Calculated properties

Compound, System, Theory, Remark, Lower bound on log₁₀(r_TiN(100)/r_SiO2) at 150 °C, Lower bound on log₁₀(r_TiN(100)/r_SiO2) at 250 °C, Lower bound on log₁₀(r_TiN(100)/r_SiO2) at 350 °C, Upper limit of the base-10 logarithm of the uptake rate on TiN(100) relative to SiO2 at 150 °C, Upper limit of the base-10 logarithm of the uptake rate on TiN(100) relative to SiO2 at 250 °C, Upper limit of the base-10 logarithm of the uptake rate on TiN(100) relative to SiO2 at 350 °C
bare TiN(100) versus amorphous SiO2 with 4.1 OH per nm², "initial uptake of RuO4 after the inhibitor acetylacetone (enol) (100 Pa; a layer with a one-molecule gap in each cell wherever it stays), precursor at 10 Pa", transition-state theory on rev-vdW-DF2//r2SCAN+rVV10 (no better than guessing on published processes), "this method missed its lab check on sticking probabilities; first steps on ideal surfaces, not a film's selectivity; one patch of a glass that a learned potential made; the limits are for a further step that takes 1 s or no time; the slab has a lower form; this approach missed its lab check on selectivity; uptake on TiN(100) is rough", 12.2, 10.7, 9.6, 24.7, 23.1, 21.9